DFT results

CuInHfTe3 in Cmcm by r2SCAN+rVV10 => Cu–Te nearest-neighbor distance 2.58 Å, Hf–Te nearest-neighbor distance 2.89 Å, In–Te nearest-neighbor distance 3.35 Å
NaSb2 in C2/m, no. 12 by r2SCAN+rVV10 => shortest Sb–Sb bond length 2.86 Å, Na–Sb nearest-neighbor distance 3.24 Å
SrZrCu4Al2 in P-6m2, no. 187 by r²SCAN => Cu–Al nearest-neighbor distance 2.50 Å, Zr–Cu nearest-neighbor distance 2.57 Å, Sr–Cu nearest-neighbor distance 3.14 Å
GaSnO2 in R-3m, no. 166 by r²SCAN => Ga–O nearest-neighbor distance 2.02 Å, Sn–O nearest-neighbor distance 2.30 Å
Pt6InBi in P4/mmm by r²SCAN => Pt–In nearest-neighbor distance 2.83 Å, shortest Pt–Pt bond length 2.83 Å, Pt–Bi nearest-neighbor distance 2.87 Å
Y3MgIn4Te8 in R-3m by r2SCAN+rVV10 => Mg–Te nearest-neighbor distance 3.03 Å, Y–Te nearest-neighbor distance 3.07 Å, In–Te nearest-neighbor distance 3.27 Å
Ca3Ni4Ge4 in Immm, no. 71 by r²SCAN => Ni–Ge nearest-neighbor distance 2.32 Å, Ca–Ge nearest-neighbor distance 3.06 Å, Ca–Ni nearest-neighbor distance 3.11 Å
Rb2(HF)(BF4)F in Cm, no. 8 by r²SCAN => H–F nearest-neighbor distance 1.06 Å, B–F nearest-neighbor distance 1.39 Å, Rb–F nearest-neighbor distance 2.76 Å
NbCrAl in Amm2 by r²SCAN => shortest Cr–Cr bond length 2.32 Å, Cr–Al nearest-neighbor distance 2.46 Å, Nb–Cr nearest-neighbor distance 2.87 Å, Nb–Al nearest-neighbor distance 2.89 Å
LaFe2PN in Cmcm, no. 63 by r²SCAN => Fe–N nearest-neighbor distance 1.94 Å, Fe–P nearest-neighbor distance 2.37 Å, La–N nearest-neighbor distance 2.61 Å
La2Zn4GaSi3 in P-4m2, no. 115 by r²SCAN => Zn–Si nearest-neighbor distance 2.42 Å, Zn–Ga nearest-neighbor distance 2.53 Å, La–Zn nearest-neighbor distance 3.27 Å
Y4AlGe3 in Pmm2 by r²SCAN => Al–Ge nearest-neighbor distance 2.60 Å, shortest Ge–Ge bond length 2.68 Å, Y–Ge nearest-neighbor distance 2.96 Å
C17H11Cl3N2O3 in P-1, no. 2 by r2SCAN+rVV10 => H–O nearest-neighbor distance 1.00 Å, C–H nearest-neighbor distance 1.08 Å, C–O nearest-neighbor distance 1.22 Å, C–N nearest-neighbor distance 1.30 Å, shortest C–C bond length 1.38 Å, C–Cl nearest-neighbor distance 1.77 Å
BiMnInO6 in P-31c by r2SCAN+U => Mn–O nearest-neighbor distance 1.90 Å, Bi–O nearest-neighbor distance 2.10 Å, In–O nearest-neighbor distance 2.20 Å
C16H14CaO8 in C2/c, no. 15 by r2SCAN+rVV10 => H–O nearest-neighbor distance 0.97 Å, H–C nearest-neighbor distance 1.08 Å, C–O nearest-neighbor distance 1.22 Å, shortest C–C bond length 1.38 Å, Ca–O nearest-neighbor distance 2.35 Å
CsRbMgF4 in I4mm by r²SCAN => Mg–F nearest-neighbor distance 1.98 Å, Rb–F nearest-neighbor distance 2.87 Å, Cs–F nearest-neighbor distance 2.92 Å